DFT results

## free-standing (001) slab of polar orthorhombic (Pca21) ZrO2 with 4 cation layers, polar axis [001], positive face: F⁻ added, negative face: O → F, 1 each per 27 Å²
r2SCAN on r2SCAN+rVV10 geometries results
remark: not checked against measurements
surface energy γ (mean of both faces, relative to the crystal and free HF and H2O at 0 K): 0.98 J m-2
E_form referenced to monoclinic P21/c bulk and free molecular HF and H2O at 0 K: 457.4 meV per cation
polymorph energy of the bulk from which the slab was cut, measured from the monoclinic (P21/c) bulk: 50.0 meV per cation
vacuum level on the side the polarization points toward minus that on the opposite side: -1.13 eV

## free-standing (100) slab of polar orthorhombic (Pca21) Hf0.5Zr0.5O2 with 6 cation layers, polar axis along c, alternating Hf and Zr planes, 2 HF adsorbed per 26 Å² surface cell on each side
r2SCAN+rVV10 results
remark: not checked against measurements
surface energy γ (mean of both faces, relative to the crystal and free HF at 0 K): -0.83 J m-2
total energy referenced to the bulk monoclinic (P21/c) crystal and isolated HF molecules at T = 0 K: -182.4 meV per cation
polymorph energy of the bulk from which the slab was cut, measured from the monoclinic (P21/c) bulk: 38.7 meV per cation
energy of adsorption on the initially bare film, per HF (negative when energetically favoured): -2.155 eV